Task: estimate the ωB97M-V without VV10//ωB97X-D3(BJ) result for gaseous ZrCp(NMe2)2 (name: (cyclopentadienyl)bis(dimethylamido)zirconium).
Answer: dipole moment 0.65 D

Q: What does ωB97X-D3(BJ) give for gaseous Si(CH3)3(NHSi(CH3)3)?
A: The dipole moment is 0.46 D.

Q: What does ωB97X-D3(BJ) give for gaseous Ti(N(CH3)2)3(NH2NH)?
A: The dipole moment is 2.45 D.

Q: What does ωB97M-V without VV10//ωB97X-D3(BJ) give for gaseous GaMe2(NH3) (name: amminedimethylgallium)?
A: The dipole moment is 4.32 D.

Q: What does PBE0-D3(BJ) give for gaseous MoO2Cl2(NCMe) (NCMe: acetonitrile)?
A: The dipole moment is 7.89 D, the highest occupied molecular orbital eigenvalue, ε_HOMO is -8.83 eV, the calculated E_LUMO − E_HOMO is 6.15 eV, the zero point energy is 147.8 kJ mol⁻¹, the entropy at 298 K and standard pressure is 446 J/(mol K) and the harmonic vibrational frequency of the most intense IR band is 1021 cm^-1.

Q: What does ωB97X-D3(BJ) give for gaseous CoH(NHSi(NH2)3)Cp(CO)?
A: The dipole moment is 2.09 D.

Q: What does ωB97M-V without VV10//ωB97X-D3(BJ) give for gaseous OCH3 (name: methoxy radical)?
A: The dipole moment is 2.03 D.

Q: What does PBE0-D3(BJ) give for gaseous AlEt3(C2H4)?
A: The dipole moment is 2.08 D, the highest occupied molecular orbital eigenvalue, ε_HOMO is -6.62 eV, the calculated E_LUMO − E_HOMO is 5.52 eV, the zero point energy is 648.6 kJ mol⁻¹, the entropy at 298 K and standard pressure is 510 J/(mol K) and the harmonic vibrational frequency of the most intense IR band is 659 cm^-1.

Task: estimate the PBE0-D3(BJ) result for gaseous P(SiH3)3.
Answer: dipole moment 0.43 D, highest occupied molecular orbital eigenvalue, ε_HOMO -7.49 eV, calculated E_LUMO − E_HOMO 7.06 eV, zero point energy 201.8 kJ mol⁻¹, entropy at 298 K and standard pressure 388 J/(mol K) and harmonic vibrational frequency of the most intense IR band 876 cm^-1

Q: What does ωB97M-V without VV10//ωB97X-D3(BJ) give for gaseous Ru(EtCp)Me(CO)2 (name: dicarbonyl(ethylcyclopentadienyl)(methyl)ruthenium)?
A: The dipole moment is 3.47 D.

Q: What does PBE0-D3(BJ) give for gaseous Hf(CH2SiMe3)Cl3?
A: The dipole moment is 1.90 D, the highest occupied molecular orbital eigenvalue, ε_HOMO is -8.00 eV, the calculated E_LUMO − E_HOMO is 6.40 eV, the zero point energy is 367.1 kJ mol⁻¹, the entropy at 298 K and standard pressure is 542 J/(mol K) and the harmonic vibrational frequency of the most intense IR band is 927 cm^-1.

Q: What does scalar-relativistic r2SCAN give for an isolated neutral Be–Ag atom pair (lowest electronic state found, positive when Ag carries the partial positive charge)?
A: The electric dipole moment at an internuclear distance of 1.5 Å is 0.58 D, the electric dipole moment at an internuclear distance of 1.6 Å is 0.65 D, the electric dipole moment at an internuclear distance of 1.8 Å is 0.73 D and the electric dipole moment at an internuclear distance of 2 Å is 0.74 D.